hybrid DFT (HSE06) predicts that In_Ga-Mn_Ga in wurtzite gallium mononitride (charge +1, spin 3/2, about C1 symmetry, nucleus: Ga with 4 N at 1.93 to 1.99 Å, 3.21 Å from the atom with the most spin) (remark: the isotropic part lacks core polarization) has an isotropic ⁶⁹Ga hyperfine coupling a of 23.8 MHz and an axial ⁶⁹Ga hyperfine coupling b (A∥ = a + 2b) of 1.91 MHz.